First-principles data

MgCdZn2Se4 in I-42m
functional: r2SCAN meta-GGA
remark: without LO-TO splitting
maximum zone-center phonon frequency (no LO-TO splitting): 304 1/cm

trigonal MgYAu2Cd2 in P-3m1
functional: HSE06 hybrid DFT
lowest zone-center optical phonon frequency (negative if imaginary): 48.52 1/cm

tetragonal LiPd5As in P4/mmm
functional: r2SCAN meta-GGA
ρ_calc: 9.479 g/cm^3
average nearest-neighbor distance: 2.564 Å
a-axis lattice constant: 3.954 Å
lattice parameter c: 6.881 Å
mean distance between the lithium site and the 12 closest atoms: 2.778 Å

tetragonal W2IrRu in I4/mmm
functional: HSE12s
elastic constant C13: 249.1 GPa
elastic constant C33: 621.9 GPa
elastic constant C44: 218.2 GPa
Poisson's ratio (Hill): 0.285
longitudinal wave velocity of the polycrystalline aggregate: 5.702 km/s
S-wave velocity of the polycrystalline material: 3.129 km/s

rhombohedral ZnPb3Te4 in R3m
functional: DFT-LDA
orientationally averaged effective hole mass (harmonic average): 0.429 m_0

monoclinic LiLu2RuO6 in P21/c, -0.8% uniaxial strain along [010]
functional: HISS
total magnetic moment per atom: 0.30 μB/atom

monoclinic RbCrTeS in Cm
functional: HSE06 hybrid DFT
highest zone-center phonon frequency of the computed cell: 304.1 1/cm
largest single-site spin moment (m_max): 3.211 Bohr magnetons
enthalpy of mixing ΔH_mix from the R3m end members RbCrS2 and RbCrTe2: 63.40 meV per atom

hexagonal BaGa5 in P6/mmm
functional: r2SCAN meta-GGA
electronic DOS in a window of about ±0.2 eV centered on the Fermi energy: 0.446 states/eV per atom
orientationally averaged unscreened plasma frequency: 6.351 eV
bare in-plane plasma frequency ωp,ab: 7.460 eV
ωp ∥ c: 3.115 eV
product of resistivity and electron mean free path, averaged over directions: 11.77 10⁻¹⁶ Ω m²
basal-plane resistivity scaling figure of merit (ρ0λ): 8.954 10⁻¹⁶ Ω m²